Ti2Sc3Ge3(010) slab [Cmcm, orthorhombic] / r²SCAN / surface formation energy: 1.2 J m⁻²
bridgmanite (MgSiO3) [Pnma], (140) surface / r²SCAN / surface formation energy: 1.2 J m⁻²
HfTe2 [P-3c1], (0001) surface / r2SCAN+rVV10 / surface formation energy: 0.1 J m⁻²
TcMo3V4(0001) slab [R-3m, rhombohedral] / r²SCAN / surface formation energy: 3.2 J m⁻²
BeSr2O3(010) slab [Cmce, orthorhombic] / r2SCAN+rVV10 / surface formation energy: 0.9 J m⁻²
SnHf2(11-1) slab [C2/m, monoclinic] / r²SCAN / surface formation energy: 1.6 J m⁻²
C2O7S(10-3) slab [P21, monoclinic] / r2SCAN+rVV10 / surface formation energy: 0.1 J m⁻²
Al2BeC2(102) slab [P-4m2, tetragonal] / r²SCAN (remark: may be polar) / surface formation energy: 2.0 J m⁻²